r2SCAN meta-GGA run on amorphous InGaZnO4 generated with a cooling rate of 3 K/ps, O atom (bonded to 1 Ga and 2 Zn; to 1 Ga and 3 Zn without the defect; 1.93 Å from the defect) at interstitial H (charge +1; as a hydroxyl; nearest metals In at 2.6 Å, Zn at 2.6 Å, In at 2.6 Å, Ga at 2.7 Å and Zn at 2.9 Å) (remark: not checked against measurements; a learned potential made the glass; includes a lasting rearrangement of the glass; without the cell's charged background, about 0.2 eV higher per unit of positive charge; with the core hole its sign may differ) finished: initial-state oxygen 1s core-electron binding energy minus its mean value in the film without defects = -0.17 eV, initial-state chemical shift of the O 1s XPS binding energy from the same atom's defect-free value = -0.51 eV